Simulation summary

Pt2AgSe4 (I41/amd), palladium atom occupying a platinum lattice site, 1 of 8 replaced
functional: MS-PBEl
remark: doubtful: it includes the strain energy of another functional's geometry
substitutional energy: -0.04 eV

InGa4P2Sb3 (Cm), tin atom occupying an antimony lattice site (next to 2 Ga and 2 In), 1 of 9 replaced
functional: GGA-PBEsol
substitutional energy: 0.36 eV

Ti3SnO8 (P2), fluorine atom occupying an oxygen lattice site (site 2 of 4), 1 of 32 replaced
functional: HSE
substitutional energy: 0.13 eV

pyrite-type palladium dinitride, lithium atom occupying a palladium lattice site, 1 of 16 replaced
functional: GGA-PBEsol
remark: doubtful
substitutional energy: -1.29 eV

Mg3Sn2ZnO6 (Pm), lead atom occupying a tin lattice site (site 1 of 2), 1 of 4 replaced
functional: rVV10
substitutional energy: 0.14 eV

PtAu3 (Pmm2), nickel atom occupying a gold lattice site (site 1 of 3), 1 of 24 replaced
functional: AM05
remark: doubtful: it includes the strain energy of another functional's geometry
substitutional energy: 0.38 eV

Ti2Si3Nb2C7 (Cm), tungsten atom occupying a niobium lattice site (site 2 of 2), 1 of 6 replaced
functional: HSE
remark: doubtful: it includes the strain energy of another functional's geometry
substitutional energy: 1.12 eV

chalcopyrite cadmium germanium diarsenide, sodium atom occupying a germanium lattice site, 1 of 8 replaced
functional: MACE-MPA-0 (machine-learned potential)
substitutional energy: 1.15 eV

Pd9In2Sb (P4/mmm), zinc atom occupying an indium lattice site, 1 of 8 replaced
functional: PET-OMat-S (machine-learned potential)
substitutional energy: 0.60 eV

MgZn7S5Se3 (P3m1), As substituting for S (site 5 of 5), 1 in 15
functional: HSE
remark: doubtful: it includes the strain energy of another functional's geometry
substitutional energy: 2.89 eV

Th3P4-type trihafnium tetranitride, iridium atom occupying a hafnium lattice site, 1 of 12 replaced
functional: LDA
remark: doubtful: it includes the strain energy of another functional's geometry
substitutional energy: 7.71 eV

Ag2ZnSnSTe3 (Cm), iodine atom occupying a tellurium lattice site (site 2 of 2), 1 of 12 replaced
functional: r²SCAN+D3(BJ)-ATM
remark: doubtful: it includes the strain energy of another functional's geometry
substitutional energy: -0.07 eV

Ba2MgP2 (Ibam), O substituting for P, 1 in 12
functional: r²SCAN
substitutional energy: -1.06 eV

KZnAs (P-6m2), P substituting for As, 1 in 12
functional: r²SCAN+rVV10
substitutional energy: 0.03 eV

AlB2-type scandium diboride, ruthenium atom occupying a scandium lattice site, 1 of 8 replaced
functional: TM
remark: doubtful: it includes the strain energy of another functional's geometry
substitutional energy: 0.97 eV

Pd3S4 (Fd-3m), selenium atom occupying a sulfur lattice site, 1 of 32 replaced
functional: HSE
substitutional energy: -0.03 eV